Simulation summary

- orthorhombic Ca2P (Pnnm, orthorhombic): PET-OMat-S (machine-learned potential) formation energy per atom -0.87 eV atom⁻¹
- monoclinic PtW3 (P2/m, monoclinic): MACE-MPA-0 (machine-learned potential) ω_max(Γ) of the simulation cell 131.7 cm⁻¹
- tetragonal Au3PS4 (I-42m, tetragonal): MS0 volume 20.7 Å³/atom
- hexagonal Cu3P (P6322, hexagonal): LDA mean density of states in a window of roughly ±0.2 eV centred on E_F 0.376 states/eV per atom
- Mo4S3SeTe4 (P3m1): rVV10 elastic constant C44 15.32 GPa, ν (Hill average) 0.252
- tetragonal Ru2MoNb3 (P4/mmm, tetragonal): TM volume 16.0 Å³/atom
- MgGa2PbN4 (I-42m): r²SCAN electron band mass 0.12 m_e
- orthorhombic Mg2SrO3 (Immm, orthorhombic): LDA computed min. direct gap 3.511 eV
- monoclinic RbC2N2Br (C2/m, monoclinic), (001) in-plane biaxial strain of -0.75%: HSE06 computed energy band gap 6.68 eV
- monoclinic CoFe2Au6Zr3 (C2/m, monoclinic): HSE06 (remark: without LO-TO splitting) highest optical phonon frequency at Γ 214 cm⁻¹
- trigonal MnMgTeO6 (P312, trigonal): mBEEF (remark: not the ground state) magnetic moment 0.33 μ_B/atom
- triclinic AlGaCdSSe3 (P1, triclinic), (001) plane strained biaxially by +2%, remaining dimensions unchanged: AM05 computed energy band gap 1.80 eV
- monoclinic SnPb3Ba2S6 (C2, monoclinic): r²SCAN ω_max(Γ) of the simulation cell 242.5 cm⁻¹
- rhombohedral SnAg2Au3 (R32, rhombohedral): r2SCAN+SOC volume 18.1 Å³/atom
- tetragonal Ni2RhSc (P4/mmm, tetragonal): r2SCAN+rVV10 mean density of states in a window of roughly ±0.4 eV centred on E_F 0.758 states/eV per atom, spin polarization ratio near the Fermi energy -34.53 %, largest local spin magnetic moment μ_spin 0.545 μB
- orthorhombic SnSr2O4 (Pbam, orthorhombic): r²SCAN formation energy per atom -2.61 eV atom⁻¹